First-principles data

monoclinic HfO2 (P21/c), Mg on Hf's site next to Zr on Hf's site, charge -1, spin 1/2, about C1 symmetry, nucleus: Hf with 7 O at 2.03 to 2.21 Å, 2.16 Å from the atom with the most spin by HSE06 (remark: this charge is never the stable one; the isotropic part lacks core polarization) -> smallest-magnitude principal value of the ¹⁷⁷Hf hyperfine tensor -18.2 MHz, ¹⁷⁷Hf principal hyperfine coupling constant (middle by magnitude) -19.0 MHz, largest-magnitude principal value of the ¹⁷⁷Hf hyperfine tensor -21.2 MHz
zircon-type hafnium(IV) silicate, yttrium–fluorine complex (Y<sub>Hf</sub>–F<sub>O</sub>), charge +1, spin 1/2, about Cs symmetry, nucleus: Hf with 8 O at 2.04 to 2.27 Å, 2.27 Å from the atom with the most spin by HSE06 (remark: the isotropic part lacks core polarization) -> smallest-magnitude principal value of the ¹⁷⁷Hf hyperfine tensor -9.39 MHz, ¹⁷⁷Hf principal hyperfine coupling constant (middle by magnitude) -9.79 MHz, largest-magnitude principal value of the ¹⁷⁷Hf hyperfine tensor -11.2 MHz